Calculated properties

GFN1-xTB (tight binding) predicts that ordered Sn<sub>0.25</sub>Si<sub>0.375</sub>Ge<sub>0.375</sub> (Pm) has a lowest ω<sub>opt</sub>(Γ) (< 0 if imaginary) of 32.81 1/cm.

MS2 predicts that zinc aluminum selenide (P-42m) (remark: doubtful: it includes the strain energy of another functional's geometry) has a ΔE<sub>f</sub> of -0.88 eV/atom.

r2SCAN predicts that Zn<sub>3</sub>PbSe<sub>2</sub>STe (Cm) (remark: doubtful) has a hole conductivity effective mass (directional harmonic mean) of 0.735 m_e.

WC predicts that ordered CuIn<sub>0.5</sub>Ga<sub>0.5</sub>S<sub>2</sub> (I-4) (+1.8% shear, axes [001] and [110]) has a theoretical minimum direct band gap of 0.540 eV.

r2SCAN predicts that tungsten digermanide (I4/mmm) has a density of states within about 0.2 eV of the Fermi energy of 0.209 states/eV per atom and a ⟨v<sub>F</sub>⟩ of 4.682 10⁵ m/s.

LDA gives HfPdSi (Pnma) (remark: doubtful: it includes the strain energy of another functional's geometry) a ΔE<sub>f</sub> of -1.02 eV/atom.

SevenNet-l3i5 (machine-learned potential) predicts that Ti<sub>3</sub>C<sub>2</sub>Ge MAX phase (biaxially strained by +1.6% in the (0001) plane) has an atomic volume of 12.7 Å³ per atom.

r2SCAN predicts that CdN<sub>6</sub> (C2) (-2.4% strain applied along the [100] axis) has an atomic volume of 14.1 Å³ per atom.

r2SCAN gives AgK<sub>2</sub>I<sub>2</sub>Br (Immm) (remark: without LO-TO splitting) a maximum zone-center phonon frequency (no LO-TO splitting) of 135 1/cm.

HSE06 predicts that ordered In<sub>0.4</sub>Ga<sub>0.2</sub>Al<sub>0.4</sub>P (I-4m2) has a theoretical band gap E<sub>g</sub> of 2.22 eV.

MS1 gives TiSnSeTe3 (P3m1) (remark: doubtful: it includes the strain energy of another functional's geometry) a ΔE<sub>f</sub> of -0.30 eV/atom.

HSE06 gives Sc<sub>2</sub>RbCl<sub>7</sub> (Cmmm) ((001) plane strained biaxially by +3%, remaining dimensions unchanged) a theoretical band gap E<sub>g</sub> of 3.86 eV.

r2SCAN predicts that PbSn<sub>3</sub>Cs<sub>4</sub>Sb<sub>4</sub> (P3m1) ((10-10) plane strained biaxially by -2.4%, remaining dimensions unchanged) has an E(ε) − E(0) of 8.312 meV atom⁻¹ and a half-trace of the in-plane stress tensor (compression negative) of -1.398 GPa.

mBEEF gives cadmium gallate (P-42m) ((001) plane strained biaxially by +2.4%, remaining dimensions unchanged) an E(ε) − E(0) of 16.76 meV atom⁻¹ and a half-trace of the in-plane stress tensor (compression negative) of 5.138 GPa.

r2SCAN gives Ba4Se3Te (I4/mmm) (+0.5% uniaxial strain along [110]) an average Poisson strain of -0.144 %.

PET-OMat-S (machine-learned potential) gives ordered Si<sub>0.4375</sub>Ge<sub>0.5625</sub> (P3m1) (+2.4% [0001] uniaxial strain, lateral dimensions fixed) a lowest ω<sub>opt</sub>(Γ) (< 0 if imaginary) of 38.13 1/cm.